DFT results

Calculations on the band of the O-C stretch of CH2 bonded to C and O (mixed with the C-C stretch of CH3 bonded to C; the 3rd highest in wavenumber of 3 such; one mode per cell) at the reacting site after the step O-H* + Hf(OEt)4 → O-Hf(OEt)3* + EtOH on α-cristobalite SiO2(101) surface with 4.9 single silanol groups per nm² (lateral cell size 1.6 nm²) with rev-vdW-DF2 (remark: not checked against measurements; the product may have lower forms) yield an absolute IR intensity A per cell (E-field perpendicular to the surface) of 17 km/mol. Calculations on the band of the symmetric Hf-O stretch of O bonded to Hf and Si (mixed with the Si-O stretch of O bonded to Hf and Si; one mode per cell) at the reacting site after the step O-H* + O-HfCl3* → (O)2HfCl2* + HCl (earlier: HfCl4 binds at O-H and loses Cl as HCl) on OH/H-terminated Si(100)-(2×1) (one of each per dimer, all OH on the same side of the dimer row) (lateral cell size 1.2 nm²) with DFT-PBEsol (remark: not checked against measurements; the product may have lower forms; rough, from few k-points) yield an absolute IR intensity A per cell (E ∥ surface, both directions summed) of 30 km/mol. Calculations on the band of the wag of NH2 bonded to two Si (one mode per cell) at the reacting site before the step N-MoF5* + N2H4 → N-MoF4(NHNH2)* + HF (earlier: MoF6 binds at N-H and loses F as HF; one surface proton had also moved) on β-Si3N4(0001) covered with NH2 (6.0 nm⁻²) and NH (6.0 nm⁻²) (lateral cell size 1.5 nm²) with DFT-PBEsol (remark: not checked against measurements) yield an absolute IR intensity A per cell (E-field perpendicular to the surface) of 12 km/mol. Calculations on the band of the up-and-down vibration of H bonded to three Ru (one mode per cell) at the reacting site before the step Cl* + H* → HCl (earlier: HCl dissociates at a bond to H) on bare Ru(0001) (1.0 nm² cell) with DFT-PBEsol (remark: not checked against measurements) yield an absolute IR intensity A per cell (E-field perpendicular to the surface) of 0.1 km/mol.